First-principles data

Pd5SbSc in P4/mmm, tetragonal by DFT (r2SCAN) => N(E) within ~0.4 eV of E_F 0.231 states/eV per atom
infinite-layer CaCuO2, Sn_Cu defect, with 8.33% tin by hybrid DFT (HSE06) => N(E) within ~0.4 eV of E_F 0.095 states/eV per atom
GeRh2Zn in Fm-3m, cubic, (110) facet, t_film = 8.4 Å by DFT-PBEsol => vacuum work function 5.0 eV
Ga5Al3TeSe7 in P3m1 by MACE-MPA-0+D3(BJ) (machine-learned potential) => bulk modulus 35 GPa
HgK2Te2 in C2/m, monoclinic, (001) facet, t_film = 8.4 Å by PET-OMat-S (machine-learned potential) => specific surface energy 0.1 J/m2
CuHfNi2 in I4/mmm, tetragonal, (100) facet, t_film = 7.5 Å by AM05 (remark: doubtful: it includes the strain energy of another functional's geometry) => specific surface energy 2.6 J/m2
AsCuGa2Se2 in Cmc21, orthorhombic, (100) facet, t_film = 11.9 Å by hybrid DFT (HSE06) => electron affinity χ 3.7 eV
In2S7Sn3 in P21/m, monoclinic, V_S[0] defect (site 2 of 7), 48-atom simulation cell by hybrid DFT (HSE06) => theoretical maximum gap around the Fermi energy 1.203 eV, theoretical E_LUMO − E_HOMO 1.203 eV
Ti2NiAs in P21/m, (100) surface, 9.3 Å film by hybrid DFT (HSE06) => theoretical energy gap 0.0 eV
ZrMo2O8 in P-3m1, Cu substituting for Mo, 25% Cu by DFT (LDA) => total spin moment per cell 5 μ_B, highest spin moment of any atom 1.336 μ_B
ScRu2Bi, (110) film, about 9 Å thick, with Os for the outermost Ru by hybrid DFT (HSE06) => vacuum work function 4.1 eV
Al5AsInN5 in P3m1, trigonal, S_N defect (site 1 of 5), substitution level 1/15 by PET-OMat-S (machine-learned potential) => substitution energy E_sub 1.9 eV
LiTaO3 in Cmcm, (010) surface, 15.1 Å film by MACE-MPA-0+D3(BJ) (machine-learned potential) => specific surface energy 2.9 J/m2
B4Co5La2 in Fmmm, orthorhombic, Ru_Co defect (site 1 of 3), substitution level 1/15 by PET-OMat-S (machine-learned potential) => substitution energy E_sub -0.3 eV
CuHfZr2 in P4/mmm, tetragonal, (110) facet, t_film = 6.7 Å by HISS => N(E) within ~0.2 eV of E_F 1.062 states/eV per atom
Ba2MgBi2 in Cmc21 by DFT (r2SCAN) => electron effective mass 0.13 mₑ
Hf2Mo3N6Zr in P-62m, hexagonal by DFT (r2SCAN) => volume 11 Å³ per atom
Al8Au3CaCu in C2/m, monoclinic by MACE-MPA-0 (machine-learned potential) => ΔH_f -0.3 eV atom⁻¹
Mg2O8SiSnZn2 in C2/m, monoclinic by AM05 (remark: doubtful: it includes the strain energy of another functional's geometry) => E_mix (ref. MgZnSnO4 and MgZnSiO4, both Imma) 23.80 meV atom⁻¹
Cu5Rh in Cmmm, orthorhombic, V_Rh[0] defect, 36-atom simulation cell by hybrid DFT (HSE06) => N(E) within ~0.4 eV of E_F 0.281 states/eV per atom
AgInPdZn in F-43m, cubic, (110) facet, t_film = 6.8 Å by GAM => vacuum work function 4.2 eV
Co5Ir4 in I4/mmm, tetragonal by DFT-PBEsol => volume 12 Å³ per atom
Pt3SSe4Te in P3m1, trigonal, Fe_Te defect, substitution level 1/4 by HISS => total spin moment per cell 2.221 μ_B, highest spin moment of any atom 3.474 μ_B
La4Se5Y in I4/mmm, tetragonal by DFT (r2SCAN) => a 4.274 angstrom, c 30.21 angstrom
CN5Nb2Ti4 in C2/m, monoclinic, (100) facet, t_film = 13.6 Å by DFT (r2SCAN) => average nearest-neighbour interatomic distance 2.090 angstrom, film thickness (nucleus to nucleus) 12.18 angstrom, min. internuclear distance 1.996 angstrom
Pt2Sn3 in P63/mmc, hexagonal, Ag_Sn defect (10-fold site), with 5.56% silver by DFT (r2SCAN) => a 4.336 angstrom, c 13.16 angstrom, average distance from the dopant site to its 10 nearest neighbors 3.030 angstrom, relative change in volume per atom -0.774 %
Ba2GaPdRh in P4/nmm, tetragonal by r2SCAN-L => theoretical energy gap 0.0 eV
MgS4SnTl2 in I-42m, tetragonal, Sb_Sn defect, substitution level 1/4 by DFT (LDA) (remark: doubtful: it includes the strain energy of another functional's geometry) => substitution energy E_sub 1.5 eV
MoVS3Se in P3m1, W substituting for V (next to 6 S), 1 in 6 by SCAN+rVV10 => N(E) within ~0.4 eV of E_F 0.155 states/eV per atom, DOS spin polarization near E_F -37.25 %, highest spin moment of any atom 1.075 μ_B
GaPPt5 in P4/mmm, tetragonal, V_Ga[0] defect, 28-atom simulation cell by DFT (r2SCAN) => mean outward NN displacement Δr around the defect -0.015 angstrom, largest displacement of a host atom 0.029 angstrom
Pb5S4Se in I4/m, tetragonal, (110) facet, t_film = 13.3 Å by hybrid DFT (HSE06) => E_vac − E_VBM 4.9 eV
Mo5TiV6 in Cmmm, orthorhombic, (010) facet, t_film = 12.9 Å by DFT-PBEsol => vacuum work function 4.8 eV